skutterudite rhodium triarsenide
functional: r2SCAN+rVV10
calculated band gap: 0.00 eV

Bi2MnO6 (space group P312)
functional: r²SCAN
calculated band gap: 1.31 eV

sodium sulfate (space group Cmcm)
functional: DD-r2SCANH
calculated band gap: 10.14 eV

Sr3AlO4F (space group I4/mcm)
functional: HSE
calculated band gap: 6.04 eV

RbTlMg2F6 (space group Fm-3m)
functional: r²SCAN
calculated band gap: 5.68 eV

witherite (barium carbonate)
functional: HSE
calculated band gap: 6.28 eV

TmRhS3 (space group R-3)
functional: HSE
remark: 4f levels left out
calculated band gap: 1.73 eV

tungsten trioxide (space group P6mm)
functional: HSE
calculated band gap: 3.75 eV
measured: WO3 (P21/c): band gap 2.8 eV (n-type)

KNa2AlV2O8 (space group P-3m1)
functional: DD-r2SCANH
calculated band gap: 6.45 eV

CsCuAu2S2 (space group C2/m)
functional: HSE
calculated band gap: 2.07 eV

Lu5ScGa10O24 (space group I4122)
functional: HSE
calculated band gap: 5.25 eV

ZrPd8 (space group I4/mmm)
functional: r²SCAN
calculated band gap: 0.00 eV

NaVO2(OH)2 (space group Fdd2)
functional: an optimally tuned hybrid
calculated band gap: 6.51 eV

TlCuS (space group P4/nmm)
functional: HSE06+D3
calculated band gap: 0.64 eV

Nb2O4BrCl (space group P-1)
functional: HSE
calculated band gap: 2.68 eV

TbSc2ZrP4 (space group I4/mmm)
functional: r²SCAN
remark: 4f levels left out
calculated band gap: 0.00 eV